A neutral platinum antisite on the calcium site in CaPtAl (Pbcm) (24-atom cell) was studied in DFT (PBEsol), where its density of states within about 0.4 eV of the Fermi level equals 0.437 states/eV per atom.
Li7Mg5Ni4Ag2 (Cm) was studied in HSE06 hybrid DFT, where its density of states within about 0.4 eV of the Fermi level equals 0.314 states/eV per atom.
A neutral Sn-on-Pt antisite in Pt2Pd8Sn (P-1) (33-atom cell, from the pure elements) was studied in SOGGA11 (remark: doubtful: it includes the strain energy of another functional's geometry), where its formation energy equals -1.90 eV.
Within HSE06 hybrid DFT, Nb6AsPS12 (Pm) is found to have a calculated band gap of 0.00 eV.